According to r²SCAN, the (110) facet of FeZn (P4/mmm, #123) (film thickness 10.7 Å) has a net moment of 1.23 μB per atom.